Computed values

Compound & Theory & Remark & log10(k∞/s⁻¹) at 200 °C & log10(k∞/s⁻¹) at 300 °C & log10(k∞/s⁻¹) at 400 °C \\
\hline
the gas-phase reaction GaH2(tBu) → GaH3 + Me2C=CH2 & transition-state theory on r2SCAN-D4//PBE0-D3(BJ) & not checked against measurements & -1.1 & 1.3 & 2.9 \\
gas-phase reaction Zr(OMe)3(OEt) → ZrH(OMe)3 + MeCHO & transition-state theory on ωB97M-V & not checked against measurements; the saddle lies below the separated products & -9.4 & -5.4 & -2.5 \\
gas-phase reaction AsH2(nPr) → AsH + C3H8 & transition-state theory on PBE0-D3(BJ) & not checked against measurements; the products need a change of spin & -8.7 & -4.9 & -2.1 \\
gas-phase reaction GeH3(OiPr) → GeH3(OH) + propene & transition-state theory on r2SCAN-D4//PBE0-D3(BJ) & not checked against measurements & -12.3 & -7.7 & -4.5 \\
the gas-phase reaction SiH3(SMe) → SiH2 + MeSH & transition-state theory on ωB97M-V//PBE0-D3(BJ) & not checked against measurements; the saddle lies below the separated products & -14.6 & -9.7 & -6.2 \\
gas-phase reaction BH2(iPr) → BH3 + propene & transition-state theory on CCSD(T)//PBE0-D3(BJ) & not checked against measurements; the saddle lies below the separated products & 3.8 & 5.4 & 6.5 \\
gas-phase reaction In(NiPr2)3 → InH(NiPr2)2 + iPrN=CMe2 & transition-state theory on PBE0-D3(BJ) & not checked against measurements & -1.7 & 0.9 & 2.7 \\
gas-phase reaction TaCl4(NiPr2) → TaCl4(NHiPr) + propene & transition-state theory on PBE0-D3(BJ) & not checked against measurements & -8.2 & -4.3 & -1.5 \\
gas-phase reaction InH2(nPr) → InH3 + propene & transition-state theory on ωB97M-V//PBE0-D3(BJ) & not checked against measurements & -2.7 & 0.0 & 2.0 \\
the gas-phase reaction GeH3Et → GeH2 + C2H6 & transition-state theory on ωB97M(2)//PBE0-D3(BJ) & not checked against measurements & -14.4 & -9.5 & -6.0 \\
gas-phase reaction VO(OiPr)3 → V(O)H(OiPr)2 + Me2CO & transition-state theory on CCSD(T)//PBE0-D3(BJ) & not checked against measurements & -8.3 & -4.3 & -1.5 \\
gas-phase reaction TiCl3(NHMe) → TiHCl3 + HN=CH2 & transition-state theory on CCSD(T)//PBE0-D3(BJ) & not checked against measurements; the saddle lies below the separated products & -10.5 & -6.4 & -3.5 \\
gas-phase reaction MoO(OiPr)4 → Mo(O)H(OiPr)3 + Me2CO & transition-state theory on ωB97M(2)//ωB97M-V & not checked against measurements & -4.6 & -1.4 & 0.8 \\
the gas-phase reaction GaH2(SiMe3) → GaH + SiHMe3 & transition-state theory on PBE0-D3(BJ) & not checked against measurements & -2.5 & 0.1 & 2.0 \\
gas-phase reaction TeHF → Te + HF & transition-state theory on r2SCAN-D4//PBE0-D3(BJ) & not checked against measurements; the products need a change of spin & -5.5 & -2.2 & 0.1 \\
gas-phase reaction HfEt4 → HfHEt3 + C2H4 & transition-state theory on ωB97M(2)//PBE0-D3(BJ) & not checked against measurements; the saddle lies below the separated products & -0.5 & 1.7 & 3.3 \\
gas-phase reaction SnMe3(NEt2) → SnMe3(NHEt) + C2H4 & transition-state theory on ωB97M-V//PBE0-D3(BJ) & not checked against measurements & -14.6 & -9.7 & -6.3 \\
the gas-phase reaction Te(NEtMe)2 → Te(NHMe)(NEtMe) + C2H4 & transition-state theory on ωB97M-V//PBE0-D3(BJ) & not checked against measurements & -17.0 & -11.7 & -7.9 \\
the gas-phase reaction TiEt(OMe)3 → TiH(OMe)3 + C2H4 & transition-state theory on ωB97M-V//PBE0-D3(BJ) & not checked against measurements & -5.0 & -1.9 & 0.3 \\
gas-phase reaction P(NHtBu)3 → P(NH2)(NHtBu)2 + Me2C=CH2 & transition-state theory on PBE0-D3(BJ) & not checked against measurements & -17.1 & -11.7 & -7.9 \\
the gas-phase reaction BH2(NEtMe) → BH2(NHMe) + C2H4 & transition-state theory on ωB97M(2)//PBE0-D3(BJ) & not checked against measurements & -27.2 & -19.9 & -14.8 \\
gas-phase reaction TiCl3(NMe2) → TiHCl3 + MeN=CH2 & transition-state theory on PBE0-D3(BJ) & not checked against measurements; the saddle lies below the separated products & -11.5 & -7.2 & -4.1 \\
the gas-phase reaction Ga(NEt2) → GaH + EtN=CHMe & transition-state theory on ωB97M(2)//PBE0-D3(BJ) & not checked against measurements; the saddle lies below the separated products & -1.2 & 1.4 & 3.3 \\
gas-phase reaction TaO(OiPr)3 → TaO(OH)(OiPr)2 + propene & transition-state theory on PBE0-D3(BJ) & not checked against measurements & -11.5 & -6.9 & -3.6 \\
the gas-phase reaction PbH4 → PbH2 + H2 & transition-state theory on r2SCAN-D4//PBE0-D3(BJ) & not checked against measurements & -2.5 & 0.5 & 2.6 \\
gas-phase reaction Zr(iBu)4 → ZrH(iBu)3 + Me2C=CH2 & transition-state theory on PBE0-D3(BJ) & not checked against measurements; the saddle lies below the separated products & 1.7 & 3.7 & 5.2 \\
gas-phase reaction BMe2(NMe2) → BHMe2 + MeN=CH2 & transition-state theory on ωB97M(2)//PBE0-D3(BJ) & not checked against measurements & -14.7 & -9.8 & -6.4 \\
the gas-phase reaction AsH2(NEtMe) → AsH2(NHMe) + C2H4 & transition-state theory on ωB97M(2)//PBE0-D3(BJ) & not checked against measurements & -17.2 & -11.9 & -8.1 \\
gas-phase reaction GeH3Cl → GeH2 + HCl & transition-state theory on ωB97M(2)//PBE0-D3(BJ) & not checked against measurements & -12.1 & -7.5 & -4.3 \\
the gas-phase reaction SiH(NMe2)3 → Si(NMe2)2 + HNMe2 & transition-state theory on PBE0-D3(BJ) & not checked against measurements & -17.9 & -12.4 & -8.5 \\
gas-phase reaction Y(NMe2)3 → YH(NMe2)2 + MeN=CH2 & transition-state theory on r2SCAN-D4//PBE0-D3(BJ) & not checked against measurements; the saddle lies below the separated products & -2.3 & 1.4 & 4.0 \\
gas-phase reaction SiH3(NiPr2) → SiH(NiPr2) + H2 & transition-state theory on PBE0-D3(BJ) & not checked against measurements & -13.4 & -8.8 & -5.5 \\